[DFT-r2SCAN] tetragonal ZnSnBi₂ [I4̄2d, no. 122], uniaxially strained by -0.75% along [001]: volume = 34.6 Å³/atom
[DFT (LDA)] rhombohedral AlB₄P₅ [R3m, no. 160]: volume = 12.7 Å³/atom
[DFT-r2SCAN] monoclinic Sc₄S₂TeSeH₄ [C2/m, no. 12]: volume = 14.0 Å³/atom
[PET-OMAD-S (machine-learned potential)] trigonal HfWSi₂C₄ [P3m1, no. 156]: volume = 12.2 Å³/atom